Computed values

With r2SCAN, we obtain for a (010)-oriented InAl2AsSb2 surface (Cm, No. 8) (film thickness 8.7 Å) a specific surface energy of 0.58 J/m^2.
Calculations on a (11-20)-oriented Si3C surface (P3m1, No. 156) (film thickness 8.4 Å) with PET-OMat-S (machine-learned potential) yield a specific surface energy of 0.67 J/m^2.
Calculations on a (111)-oriented PtAg3 surface (Pm-3m, No. 221) (film thickness 6.9 Å) with PW91 (remark: doubtful: it includes the strain energy of another functional's geometry) yield a specific surface energy of 0.87 J/m^2.
With PBEsol, we obtain for the (100) surface of Ni2Cu5 (C2/m) (4.1 Å film) a specific surface energy of 2.07 J/m^2.
With LDA, we obtain for a (110)-oriented LiAsSe2 surface (C2/m, No. 12) (film thickness 5.4 Å) (remark: doubtful: it includes the strain energy of another functional's geometry) a specific surface energy of 0.25 J/m^2.
With PBEsol, we obtain for a (110)-oriented surface of CrB4 (chromium tetraboride) (Immm, No. 71) (film thickness 4.9 Å) (remark: doubtful) a specific surface energy of 2.73 J/m^2.
With PBEsol, we obtain for a (100)-oriented PdNiGaAs surface (Pmn2_1, No. 31) (film thickness 3.5 Å) a specific surface energy of 1.20 J/m^2.
Calculations on the (010) surface of monoclinic KO3Cl (P21/m) (11.2 Å film) with BLYP (remark: doubtful: it includes the strain energy of another functional's geometry) yield a specific surface energy of 0.12 J/m^2.
With LDA, we obtain for the (100) surface of Hf3ZrN4 (Imm2) (7.8 Å film) a specific surface energy of 3.11 J/m^2.
Calculations on the (001) surface of tetragonal scheelite BiVO4 (I41/a) (5.8 Å film) with PBE (remark: doubtful: it includes the strain energy of another functional's geometry) yield a specific surface energy of 0.30 J/m^2.
Calculations on the (010) surface of HfZrO4 (Cmmm) (13.8 Å film) with PET-OMat-S (machine-learned potential) yield a specific surface energy of 0.88 J/m^2.
With r2SCAN, we obtain for a (11-20)-oriented InGaTe2 surface (R-3m, No. 166) (film thickness 4.3 Å) (remark: doubtful: it includes the strain energy of another functional's geometry) a specific surface energy of 0.16 J/m^2.
With PET-OMat-S (machine-learned potential), we obtain for a (001)-oriented surface of In (indium) (Im-3m, No. 229) (film thickness 5.6 Å) a specific surface energy of 0.41 J/m^2. In the lab, In (I4/mmm) shows a mean surface energy of 0.63 J/m² (generally measured just below the melting point).
With SevenNet-l3i5 (machine-learned potential), we obtain for the (11-20) surface of Li4AgCuSb2 (R3m) (11.5 Å film) a specific surface energy of 0.38 J/m^2.
Calculations on the (001) surface of orthorhombic CaTiO3 (Pnma) (10.7 Å film) with rigid-ion Morse (force field) yield a specific surface energy of 1.67 J/m^2.
Calculations on a (111)-oriented antifluorite potassium sulphide surface (film thickness 4.3 Å) with CHGNet 0.3.0 (machine-learned potential) yield a specific surface energy of 0.12 J/m^2.
Calculations on the (10-10) surface of HgSe (P3221) (8.7 Å film) with PBE yield a specific surface energy of 0.38 J/m^2.
Calculations on a (10-10)-oriented Fe2P-type Pt2Ge surface (film thickness 11.9 Å) with r2SCAN (remark: doubtful: it includes the strain energy of another functional's geometry) yield a specific surface energy of 1.43 J/m^2.
Calculations on a (110)-oriented surface of orthorhombic tridymite (silica) (C222_1, No. 20) (film thickness 4.4 Å) with PBEsol+D3(BJ) (remark: doubtful: it includes the strain energy of another functional's geometry) yield a specific surface energy of 0.67 J/m^2. Measurements on SiO2 (amorphous) find a mean surface energy of 0.259 J/m² (296 K, surface enthalpy, dried precipitated silica gel, heat of solution calorimetry).
With WC, we obtain for the (0001) surface of MnCo2 (P-3m1) (17.9 Å film) (remark: doubtful: it includes the strain energy of another functional's geometry) a specific surface energy of 2.55 J/m^2.
With PBE, we obtain for a (100)-oriented WMo3N2 surface (Imm2, No. 44) (film thickness 6.3 Å) (remark: doubtful: it includes the strain energy of another functional's geometry) a specific surface energy of 2.06 J/m^2.
Calculations on a (11-20)-oriented SrCuSb surface (P6_3/mmc, No. 194) (film thickness 4.5 Å) with PBEsol yield a specific surface energy of 0.83 J/m^2.
With r²SCAN+rVV10, we obtain for a (11-20)-oriented HfNbCN surface (R3m, No. 160) (film thickness 9.4 Å) (remark: doubtful: it includes the strain energy of another functional's geometry) a specific surface energy of 3.34 J/m^2.
Calculations on a (111)-oriented L12 FeNi3 surface (film thickness 4.0 Å) with PBEsol yield a specific surface energy of 2.35 J/m^2.